Calculated properties

clean (100) surface of germanium with p(2×2) ordering of buckled dimers, surface Ge atom (bonded to 3 Ge, and to C of the adsorbate; 0.6 Å below the adsorbate-free surface's top heavy atom; one of 2 alike) beside intact adsorbed Ru(EtCp)2, areal coverage of 0.78 per square nanometer / PBEsol ΔSCF on r²SCAN+rVV10 geometries (remark: its lab check passed, but had no case like this; partly dissociated, with a bond stretched by over 18%; a 3p hole stands in for the 3d one) / binding energy Eb of the germanium 3d5/2 level with respect to the vacuum level of the surface without adsorbates (calibrated to one measured line) 33.79 eV / Ge 3d5/2 relative binding energy (substrate line set to zero) -0.03 eV